Computed values

4H-SiC [P63mc], vanadium (V, which isn't a vacancy) on Si's site next to a vacancy of C, 4H polytype, charge +2, spin 1/2, on the hexagonal site of C and the quasi-cubic site of Si, about Cs symmetry, nucleus: Si with 4 C at 1.88 to 1.91 Å, 3.31 Å from the atom with the most spin by DFT-HSE06 (remark: the isotropic part lacks core polarization) -> smallest-magnitude principal value of the ²⁹Si hyperfine tensor -24.4 MHz, intermediate-magnitude principal value of the ²⁹Si hyperfine tensor -24.6 MHz, largest-magnitude principal component of A(²⁹Si) -30.7 MHz